## AgCuZnGeTe4 (space group I-4), -1.5% biaxial strain in the (001) plane
r²SCAN results
electronic density of states near the Fermi level (within about 0.2 eV): 0.064 states/eV per atom
E_strain: 2.405 meV atom⁻¹
mean in-plane stress (negative in compression): -0.903 GPa

## BaCaCdAg (space group #38)
WC results
electronic density of states near the Fermi level (within about 0.2 eV): 0.783 states/eV per atom
average vF: 3.975 10⁵ m/s

## osmium disilicide (OsSi2) (space group #225), lattice fixed to that of FeSi2
PBEsol results
electronic density of states near the Fermi level (within about 0.2 eV): 0.521 states/eV per atom
average vF: 7.542 10⁵ m/s

## Li2Si (space group #166)
PBEsol results
electronic density of states near the Fermi level (within about 0.2 eV): 0.177 states/eV per atom
orientationally averaged unscreened plasma frequency: 4.135 eV
in-plane Drude plasma frequency: 4.729 eV
bare c-axis plasma frequency ωp,c: 2.559 eV
orientationally averaged ρλ figure of merit: 22.52 10⁻¹⁶ Ω m²
basal-plane resistivity scaling figure of merit (ρ0λ): 17.26 10⁻¹⁶ Ω m²

## Ta4Mn (space group #87)
PBEsol results
electronic density of states near the Fermi level (within about 0.2 eV): 0.837 states/eV per atom

## TiTa4 (space group #166), -3.6% (0001) biaxial strain, out-of-plane dimension fixed
r2SCAN+SOC results
electronic density of states near the Fermi level (within about 0.2 eV): 1.405 states/eV per atom
E_strain: 63.36 meV atom⁻¹
mean in-plane stress (negative in compression): -17.21 GPa

## Ta2Zr2VN5 (space group #187)
r²SCAN results
electronic density of states near the Fermi level (within about 0.2 eV): 0.398 states/eV per atom

## Ta4InGeN2 (space group #187), lattice fixed to that of V4InGeN2
PBEsol results
electronic density of states near the Fermi level (within about 0.2 eV): 0.378 states/eV per atom

## ZnPdAu6 (space group #139), lattice fixed to that of CdPdAu6
LDA results
remark: doubtful
electronic density of states near the Fermi level (within about 0.2 eV): 0.337 states/eV per atom

## TaRu2In (space group #225)
PBEsol results
electronic density of states near the Fermi level (within about 0.2 eV): 0.155 states/eV per atom
average vF: 2.755 10⁵ m/s

## RuPtAl2 (space group #123)
HSEsol results
electronic density of states near the Fermi level (within about 0.2 eV): 0.113 states/eV per atom

## Hf3MnP4 (space group P3m1)
r²SCAN results
electronic density of states near the Fermi level (within about 0.2 eV): 0.349 states/eV per atom

## A15 V3Au, under biaxial strain of -0.8% in the (110) plane
r2SCAN+SOC results
electronic density of states near the Fermi level (within about 0.2 eV): 1.617 states/eV per atom
E_strain: 1.740 meV atom⁻¹
mean in-plane stress (negative in compression): -2.530 GPa

## CrRh (space group #123)
HSE06 results
electronic density of states near the Fermi level (within about 0.2 eV): 0.473 states/eV per atom
average vF: 7.093 10⁵ m/s
G_VRH: 177.3 GPa
VRH-averaged elastic modulus E: 444.1 GPa
elastic constant C11: 646.5 GPa
elastic constant C12: 75.34 GPa

## TaWTi2Si4 (space group #25)
MS-PBEl results
electronic density of states near the Fermi level (within about 0.2 eV): 0.448 states/eV per atom

## TaRh2Al3 (space group #99)
r²SCAN results
remark: doubtful: the average over energy may be far from the value at the Fermi level itself, and can even change the other way
electronic density of states near the Fermi level (within about 0.2 eV): 0.449 states/eV per atom

## MnCo (space group Pm-3m), +2.4% biaxial strain in the (110) plane
r²SCAN results
electronic density of states near the Fermi level (within about 0.2 eV): 0.784 states/eV per atom
average vF: 3.484 10⁵ m/s
spin polarisation of the electronic states near the Fermi level: 79.91 %
maximum site-projected spin moment: 3.134 μB
E_strain: 15.45 meV atom⁻¹
mean in-plane stress (negative in compression): 8.583 GPa

## HfGaSe (space group #129)
vdW-DF3-opt2 results
electronic density of states near the Fermi level (within about 0.2 eV): 0.454 states/eV per atom

## ZrAuCu4 (space group #216), under biaxial strain of +0.8% in the (111) plane
HSE06 results
electronic density of states near the Fermi level (within about 0.2 eV): 0.414 states/eV per atom
E_strain: 1.527 meV atom⁻¹
mean in-plane stress (negative in compression): 2.124 GPa

## SrScRu2Ge2 (space group #99)
HSE06 results
electronic density of states near the Fermi level (within about 0.2 eV): 0.404 states/eV per atom

## LaIrPt (space group #187), lattice fixed to that of LaIrNi
HSE06 results
electronic density of states near the Fermi level (within about 0.2 eV): 0.354 states/eV per atom
average vF: 3.218 10⁵ m/s

## C15 NbCo2 (space group Fd-3m), +3% uniaxial strain along [111]
r²SCAN results
electronic density of states near the Fermi level (within about 0.2 eV): 1.505 states/eV per atom
E_strain: 11.84 meV atom⁻¹
stress along the uniaxial loading direction (positive for tension): 9.678 GPa

## YGe2 (space group #139)
LDA results
electronic density of states near the Fermi level (within about 0.2 eV): 0.377 states/eV per atom
average vF: 7.246 10⁵ m/s

## TaCo2As2 (space group #164)
optB86b-vdW results
electronic density of states near the Fermi level (within about 0.2 eV): 0.670 states/eV per atom